DFT results

At the optB88-vdW//r2SCAN+rVV10 level, the reaction [C6H6O3P]* + Ru(tmm)(CO)3 → [C6H6O3P]Ru(tmm)(CO)2* + CO (Ru(tmm)(CO)3 = tricarbonyl(trimethylenemethane)ruthenium) at a full inhibitor layer of phenylphosphonic acid (bound by PhPO3H2 → PC6H6O3* + ½ H2; 4.5 per nm²) on clean TiN(100) surface (A = 1.78 nm² per cell) (remark: not checked against measurements; from a constrained structure, not a true saddle; its electronic state is in doubt) shows an activation energy from the adsorbed state of 5.65 eV.

According to optB88-vdW//r2SCAN+rVV10, the reaction Mo(NtBu)2(NMe2)* + H2 → MoH(NtBu)(NHtBu)(NMe2)* on β-Si3N4(0001) with 6.0 OH and 6.0 NH per nm², carrying the product of O-H* + Mo(NtBu)2(NMe2)2 → O-Mo(NtBu)2(NMe2)* + HNMe2 (A = 1.50 nm² per cell) (remark: not checked against measurements; a lower path may exist; the precursor's own reaction is doubtful; the slab has a lower form) has an activation energy from the adsorbed state of 1.59 eV and an ETS relative to the separated reactants of 1.48 eV.

At the ωB97M-V//r2SCAN+rVV10 level, the reaction Ru(EtCp)2 → Ru(EtCp)* + EtCp* (Ru(EtCp)2 = bis(ethylcyclopentadienyl)ruthenium) on hydroxylated (0001) face of hexagonal La2O3 at an areal OH density of 10.0 nm⁻² (A = 1.20 nm² per cell) (remark: r2SCAN+rVV10 missed its lab check on barriers; crowded by its periodic images; the saddle covers only part of the step; the slab has a lower form; the surface has many forms, and lower ones may exist) shows an activation energy from the adsorbed state of 3.09 eV and an ETS relative to the separated reactants of 2.05 eV.

According to optB88-vdW//r2SCAN+rVV10, the reaction Ge-H* + RuO4 → Ge-(RuO4·H)* on Si0.5Ge0.5(100)-(2×1):H (1 H per dimer atom) (A = 1.22 nm² per cell) (remark: r2SCAN+rVV10 missed its lab check on barriers; a lower, reacted state exists; one random arrangement of the alloy) has an activation energy from the adsorbed state of 0.07 eV.

According to r2SCAN+rVV10, the reaction Ru(tmm)(CO)3 → Ru(tmm)(CO)2* + CO (Ru(tmm)(CO)3 = tricarbonyl(trimethylenemethane)ruthenium) at a full inhibitor layer of pyridine (bound by pyridine → C5H4N* + H*; 2.0 per nm²) on amorphous MoO3 with 4.1 × 10¹⁴ OH/cm² (model of Mo native oxide) (A = 1.46 nm² per cell) (remark: not checked against measurements; a structure isn't fully relaxed; its electronic state is in doubt; one patch of a glass that a learned potential made) has an activation energy from the adsorbed state of 1.80 eV.

According to rev-vdW-DF2//r2SCAN+rVV10, the reaction C4H10O3P* + H* → BuPO3H2 at a full inhibitor layer of butylphosphonic acid (bound by BuPO3H2 + OH* → PC4H10O3* + H2O; 1.4 per nm²) on amorphous WO3, OH coverage 4.1 nm⁻² (native WOx model) (A = 1.46 nm² per cell) (remark: r2SCAN+rVV10 missed its lab check on layers' densities and losses; one patch of a glass that a learned potential made; the reference surface relaxed to a lower form) has an Ea of 0.15 eV, a reaction energy to the adsorbed products of 0.14 eV, a ΔE_rxn (separated products) of 2.37 eV and an E_des of the gaseous product of 2.24 eV.

At the r2SCAN+rVV10 level, the reaction C4H3S* + H2 → thiophene + H* at a full inhibitor layer of thiophene (bound by thiophene → C4H3S* + ½ H2; 4.7 per nm²) on bare Cu(111) (1.48 nm² cell) (remark: this method missed its lab check on layers' densities and losses) shows an activation energy from the adsorbed state of 1.03 eV, an ETS relative to the separated reactants of 0.98 eV, a ΔE_rxn (separated reactants → adsorbed products) of -0.71 eV, a ΔE, separated reactants → separated products of 0.00 eV, a ΔE, separated reactants → separated products, annealed surface of -0.16 eV and an E_des of the gaseous product of 0.71 eV.

According to r2SCAN+rVV10, the reaction Ru(C5H5)* + H2 → RuH* + CpH on AlN(0001), with NH2 on three in four of the top Al atoms and NH3 on the rest, carrying the product of N-H* + RuCp2 → N-Ru(C5H5)* + CpH (A = 1.00 nm² per cell) (remark: not checked against measurements; a structure isn't fully relaxed; an approximate top, which may be no true saddle; the polar slab has an unscreened field; the reference surface relaxed to a lower form; the saddle covers only part of the step) has an activation energy from the adsorbed state of 1.65 eV and an ETS relative to the separated reactants of 1.58 eV.

At the optB88-vdW//r2SCAN+rVV10 level, the reaction O-H* + CCTBA → O-Co2(CO)6(C6H10·H)* (CCTBA = dicobalt hexacarbonyl tert-butylacetylene) on amorphous SiO2 with a methylated surface, used as a model of SiOCH, having 2.8 Si-CH3 and 1.4 OH per square nanometer (A = 1.45 nm² per cell) (remark: r2SCAN+rVV10 missed its lab check on barriers; a lower path may exist; one patch of a glass that a learned potential made; the slab may have a lower form) shows an activation energy from the adsorbed state of 1.93 eV and an ETS relative to the separated reactants of 0.96 eV.

According to r2SCAN+rVV10, the reaction CoCp(CO)2 → Co(C5H5)(CO)* + CO* (CoCp(CO)2 = dicarbonyl(cyclopentadienyl)cobalt) on bare (110) face of molybdenum (A = 1.12 nm² per cell) (remark: this method missed its lab check on barriers; a structure isn't fully relaxed; the adsorbed molecule has a nearly broken bond) has an activation energy from the adsorbed state of 0.55 eV.

According to rev-vdW-DF2//r2SCAN+rVV10, the reaction Mo(PhEt)(PhEt·H)* + H2 → MoH(PhEt)* + PhEt·H2 on amorphous Ta2O5 with 4.7 OH per nm² after the reaction O-H* + Mo(PhEt)2 → O-Mo(PhEt)(PhEt·H)* (A = 1.27 nm² per cell) (remark: not checked against measurements; a lower path may exist; a structure isn't fully relaxed; includes a rearrangement of the surface; one patch of a glass that a learned potential made; the precursor's own reaction is doubtful; the reference surface isn't in its lowest form; the saddle may be that of another motion; the slab has a lower form; the surface rearranged as it relaxed) has an activation energy from the adsorbed state of 1.04 eV.

According to rev-vdW-DF2//r2SCAN+rVV10, the reaction Hf(NEtMe)4 → Hf(NEtMe)3* + NEtMe* (with further changes of bonds; Hf(NEtMe)4 = tetrakis(ethylmethylamido)hafnium) on hydroxylated wurtzite ZnO(0001), with 5.6 bridging OH per nm² (1.08 nm² cell) (remark: r2SCAN+rVV10 missed its lab check on barriers; crowded by its periodic images; includes a rearrangement of the surface; the polar slab has an unscreened field) has an activation energy from the adsorbed state of 0.61 eV.

At the r2SCAN+rVV10 level, the reaction SiH3(nBu) → SiH2(nBu)* + H* (with one of the surface's OH pulled off it and onto the Si in the product's settled form, so that the unit has no bond to the surface; SiH3(nBu) = butylsilane) on amorphous HfO2 with 6.7 OH per nm² (1.19 nm² cell) (remark: this method missed its lab check on barriers; one patch of a glass that a learned potential made) shows an activation energy from the adsorbed state of 0.96 eV and an ETS relative to the separated reactants of 0.12 eV.

At the optB88-vdW//r2SCAN+rVV10 level, the reaction C2H5O* + H2 → EtOH + H* at a full inhibitor layer of ethanol (bound by EtOH → C2H5O* + ½ H2; 5.4 per nm²) on bare (0001) face of cobalt (A = 1.47 nm² per cell) (remark: r2SCAN+rVV10 missed its lab check on layers' densities and losses; a bond of the adsorbed molecule is much longer than in the gas) shows an activation energy from the adsorbed state of 0.55 eV.

According to r2SCAN+rVV10, the reaction Ru(cymene)(chd·H)* + H2 → RuH(cymene)(chd·H)* + H* (with that H on an atom that held the fragment) on hydroxylated monoclinic ZrO2(-111), with 4.5 bridging OH per nm², carrying the product of O-H* + Ru(cymene)(chd) → O-Ru(cymene)(chd·H)* (A = 1.33 nm² per cell) (remark: not checked against measurements; a lower path may exist) has an activation energy from the adsorbed state of 0.84 eV and an ETS relative to the separated reactants of 0.71 eV.

At the optB88-vdW//r2SCAN+rVV10 level, the reaction MoCl5 → MoCl5* (between the inhibitors) at a full inhibitor layer of 1-octanethiol (bound by OctSH → C8H17S* + ½ H2; 6.1 per nm²), less one molecule per cell, on bare (110) face of tungsten (A = 1.48 nm² per cell) (remark: not checked against measurements; the adsorbed precursor is ionized, so this holds only at about one per cell; the inhibitors move aside, over an unknown barrier; the top may be a constrained point on the way into the layer) shows an activation energy from the adsorbed state of 0.64 eV.

According to rev-vdW-DF2//r2SCAN+rVV10, the reaction Cu(hfac)2 → Cu(hfac)* + hfac* (Cu(hfac)2 = bis(hexafluoroacetylacetonato)copper) on bare (0001) face of ruthenium (A = 1.57 nm² per cell) (remark: r2SCAN+rVV10 missed its lab check on barriers; a higher saddle may lie on the way; an unconfirmed saddle; crowded by its periodic images; the adsorbed molecule has a nearly broken bond) has an activation energy from the adsorbed state of 0.88 eV.

At the rev-vdW-DF2//r2SCAN+rVV10 level, the reaction Mo(C6H6)(C6H5)* + H2 → Mo(C6H5)(H2)* + C6H6 (with the co-reactant's H-H bond parted) on Cu2O(100) with 5.6 bridging OH per nm² (a model of copper's native oxide), carrying the product of Mo(C6H6)2 → C12H11Mo* + H* (by C-H scission) (A = 1.43 nm² per cell) (remark: not checked against measurements; a higher saddle may lie on the way; a lower path may exist; an approximate top, which may be no true saddle; an unconfirmed saddle; the precursor's own reaction is doubtful) shows an activation energy from the adsorbed state of 1.38 eV and an ETS relative to the separated reactants of 1.27 eV.

According to rev-vdW-DF2//r2SCAN+rVV10, the reaction O-H* + HfCp2Me2 → O-Hf(C5H5)Me2* + CpH (HfCp2Me2 = bis(cyclopentadienyl)dimethylhafnium) on w-CoO(0001) with a bridging OH density of 5.7 × 10¹⁴ cm⁻² (Co native oxide model) (A = 1.40 nm² per cell) (remark: r2SCAN+rVV10 missed its lab check on barriers; a lower path may exist; this method nearly closes the oxide's gap) has an activation energy from the adsorbed state of 1.11 eV and an ETS relative to the separated reactants of 0.47 eV.

At the optB88-vdW//r2SCAN+rVV10 level, the reaction C4H7O* + H2O → butanal + OH* at a full inhibitor layer of butanal (bound by butanal → C4H7O* + ½ H2; 5.4 per nm²) on bare (111) face of platinum (A = 1.67 nm² per cell) (remark: r2SCAN+rVV10 missed its lab check on layers' densities and losses) shows an activation energy from the adsorbed state of 1.67 eV, an ETS relative to the separated reactants of 1.56 eV and a ΔE_rxn (separated reactants → adsorbed products) of 0.89 eV.

According to r2SCAN+rVV10, the reaction aniline → NHPh* + H* (by N-H scission, on the surface's metal atoms) on distorted cubic TaN(100), bare (A = 1.54 nm² per cell) (remark: this method missed its lab check on barriers; a structure isn't fully relaxed; the ideal slab's distortion is peculiar to this cell) has an activation energy from the adsorbed state of 1.58 eV and an ETS relative to the separated reactants of -0.79 eV.

According to r2SCAN+rVV10, the reaction O-H* + MoOCl4 → O-MoOCl3* + HCl on amorphous InGaZnO4 with 6.9 OH/nm² (A = 1.16 nm² per cell) (remark: this method missed its lab check on barriers; a higher saddle may lie on the way; an unconfirmed saddle; includes a rearrangement of the surface; one patch of a glass that a learned potential made; the adsorbed molecule has a nearly broken bond; the slab has a lower form) has an activation energy from the adsorbed state of 1.76 eV.

According to r2SCAN+rVV10, the reaction RuCp2 → C10H9Ru* + H* (by C-H scission; RuCp2 = bis(cyclopentadienyl)ruthenium) on clean TiC(100) surface (A = 1.21 nm² per cell) (remark: this method missed its lab check on barriers) has an activation energy from the adsorbed state of 0.98 eV and an ETS relative to the separated reactants of 0.29 eV.

At the r2SCAN+rVV10 level, the reaction Mo(NMe2)3* + H2 → MoH(NMe2)2* + HNMe2 on amorphous TiO2 surface with 4.1 OH groups per nm² after tetrakis(dimethylamido)molybdenum reacts with O-H* to form O-Mo(NMe2)3* and release dimethylamine (A = 1.46 nm² per cell) (remark: not checked against measurements; a lower path may exist; one patch of a glass that a learned potential made; the precursor's own reaction is doubtful) shows an activation energy from the adsorbed state of 0.73 eV and an ETS relative to the separated reactants of 0.68 eV.

At the optB88-vdW//r2SCAN+rVV10 level, the reaction SiMe3(NMe2) → SiMe3* + NMe2* (SiMe3(NMe2) = (dimethylamino)trimethylsilane) on bare (110) face of tantalum (A = 1.23 nm² per cell) (remark: r2SCAN+rVV10 missed its lab check on barriers; a higher saddle may lie on the way; an unconfirmed saddle) shows an activation energy from the adsorbed state of 0.67 eV and an ETS relative to the separated reactants of -0.37 eV.

According to rev-vdW-DF2//r2SCAN+rVV10, the reaction Hf(OiPr)4 → HfC12H28O4(H)* (in which the surface's Si-H bond parts, with what it took from the surface in brackets; Hf(OiPr)4 = tetraisopropoxohafnium) on Si(100)-(2×1), with one H on each dimer atom (2.36 nm² cell) (remark: r2SCAN+rVV10 missed its lab check on barriers) has an activation energy from the adsorbed state of 0.90 eV and an ETS relative to the separated reactants of 0.17 eV.

According to optB88-vdW//r2SCAN+rVV10, the reaction Si3H8 → SiH(SiH3)2* + H* on buckled-dimer p(2×2) phase of the clean (100) face of germanium (A = 1.28 nm² per cell) (remark: r2SCAN+rVV10 missed its lab check on barriers; a lower path may exist) has an activation energy from the adsorbed state of 0.56 eV and an ETS relative to the separated reactants of -0.12 eV.

According to rev-vdW-DF2//r2SCAN+rVV10, the reaction MoCl4* + H2 → MoHCl3* + HCl on disordered RuO2 layer on Ru(0001), with 3.8 OH per nm² (a model of ruthenium's native oxide), carrying the product of MoCl5 → MoCl4* + Cl* (A = 1.57 nm² per cell) (remark: not checked against measurements; a lower path may exist; a structure isn't fully relaxed; its electronic state is in doubt; one patch of a glass that a learned potential made; the precursor's own reaction is doubtful) has an activation energy from the adsorbed state of 1.10 eV and an ETS relative to the separated reactants of 1.05 eV.

At the rev-vdW-DF2//r2SCAN+rVV10 level, the reaction Ru(dmbd)(CO)3 → Ru(dmbd)(CO)2* + CO* (Ru(dmbd)(CO)3 = tricarbonyl(2,3-dimethylbutadiene)ruthenium) on bare W-terminated (0001) surface of WC (A = 0.88 nm² per cell) (remark: r2SCAN+rVV10 missed its lab check on barriers; a lower path may exist; other bonds change too) shows an activation energy from the adsorbed state of 0.73 eV and an ETS relative to the separated reactants of -4.44 eV.

At the rev-vdW-DF2//r2SCAN+rVV10 level, the reaction Ru(EtCp)2 → Ru(EtCp)* + EtCp* (Ru(EtCp)2 = bis(ethylcyclopentadienyl)ruthenium) on bare (111) face of rhodium (A = 0.99 nm² per cell) (remark: r2SCAN+rVV10 missed its lab check on barriers; a higher saddle may lie on the way; crowded by its periodic images; its electronic state is in doubt; r2SCAN+rVV10's magnetism here may be an artefact; the adsorbed molecule has a nearly broken bond) shows an activation energy from the adsorbed state of 0.13 eV.